Simulation summary

Within r2SCAN, InNi2Sc in P63/mmc, no. 194 is found to have a wavelength (dip in reflectance) of 530 nm and a reflectance (dip in reflectance) of 38 %.
ZrOTe in P4/nmm, no. 129 was studied in HSE06, where its computed least direct gap equals 1.50 eV, its computed band gap with spin-orbit coupling equals 1.02 eV and its computed least direct gap with spin-orbit coupling equals 1.22 eV.
Al3Pd3Y2Ca in Amm2, no. 38 was studied in r2SCAN, where its states at the Fermi level per eV per atom of its element (Ca 3d) equals 0.39, its states at the Fermi level per eV per atom of its element (Y 4d) equals 0.83, its states at the Fermi level per eV per atom of its element (Pd 4d) equals 0.19 and its states at the Fermi level per eV per atom of its element (Al 3p) equals 0.63.
Cd4CsAs3 in R-3m, no. 166 was studied in r2SCAN+rVV10, where its interband ε2 (0.5 eV) equals 1.3, its interband ε2 (0.75 eV) equals 1.6, its interband ε2 (1 eV) equals 2.9, its interband ε2 (1.25 eV) equals 4.4, its interband ε2 (1.5 eV) equals 8.5 and its interband ε2 (2 eV) equals 7.4.
Within r2SCAN, AlZn3Au4Ca2 in P-4m2, no. 115 is found to have a bulk modulus of 78 GPa.
Within r2SCAN+rVV10, Ba2HOBr in P3m1, no. 156 is found to have a shear modulus of 17.9 GPa, a Young's modulus of 46.6 GPa, a Poisson ratio of 0.30, a density of 4.76 g/cm³, a hydrostatic bulk modulus of 38.9 GPa and a universal anisotropy index of 0.67.
Within HSE06, ZrYS in P4/nmm, no. 129 is found to have a sizes of the largest moments within atomic spheres (Zr) of 0.37 μB.
Within r2SCAN, AuNb2Zr2 in I4/mmm, no. 139 is found to have a field gradient Vzz (Zr) of 1.29 ×10²¹ V/m², a field gradient's asymmetry (Zr) of 0.00, a quadrupole coupling size (Zr) of 5.47 MHz, a highest NQR line (Zr) of 1.64 MHz, a field gradient Vzz (Nb) of 6.16 ×10²¹ V/m² and a field gradient's asymmetry (Nb) of 0.00.